Computed values

When O vacancy near the amorphous HfO2/amorphous InGaZnO4 interface (0.8 Å into the amorphous InGaZnO4 from interface 1) is calculated with HSE06 (remark: one site in one model; one charge is only metastable; a nearby site is lower; a lower state of another sort isn't counted; includes a wider rearrangement of the stack; a lower structure may be missing; this method missed its lab check), the transition level above valence band of amorphous InGaZnO4 (+2/+1) is 4.77 eV.